Computed values

## 4H-AlN (space group P63mc), N vacancy, site 2a at 0 0 0.31, in the growth that favours it most
r²SCAN with HSE06 band edges results
E_form at the VBM (q = -3): 19.41 eV

## InSbS3 (space group Pnma), Te on Sb's site, in the growth that favours it most
r²SCAN+rVV10 with HSE06 band edges results
E_form at the VBM (q = +1): -0.68 eV
E_form at the VBM (q = 0): 0.74 eV
E_form at the VBM (q = -1): 2.20 eV